Computed values

r2SCAN run on amorphous InGaZnO4 (cooled at 270 K/ps), In atom (neighbours O at 2.12, 2.25, 2.26, 2.28 and 2.30 Å; H at 1.90 Å; nearest metal Ga at 2.99 Å; 1.9 Å from the defect) at interstitial H (charge -1; as H on metal; nearest metals In at 1.9 Å, In at 1.9 Å, Zn at 2.9 Å, Ga at 3.1 Å and Zn at 3.7 Å) (remark: not checked against measurements; a learned potential made the glass; usually not the lowest form at this charge; without the cell's charged background, about 0.2 eV higher per unit of positive charge; with the core hole its sign may differ) finished: In 1s BE shift (initial state only) vs. mean In BE of the defect-free film = 0.37 eV, initial-state chemical shift of the In 1s XPS binding energy from the same atom's defect-free value = -0.20 eV